DFT results

GGA-PBEsol predicts that Zr2NiAu (P4mm) has an energy of formation of -0.4 eV/atom.
GGA-PBEsol predicts that YScCu2Ga2 (P-3m1) has a resistivity times mean free path, ρλ (in the basal plane) of 16.75 10⁻¹⁶ Ω m², a resistivity times mean free path, ρλ (along c) of 14.20 10⁻¹⁶ Ω m², a Poisson's ratio (Hill average) of 0.239, a longitudinal speed of sound in a polycrystal of 5.301 km/s, a transverse speed of sound in a polycrystal of 3.103 km/s and an elastic Debye temperature of 395.8 K.
GGA-PBEsol gives Ti2TaAl3 (P-3m1) a volume of 16 Å³/atom.
GGA-PBEsol gives ScInAl2N4 (P-4m2) a calculated band gap of 1.9 eV.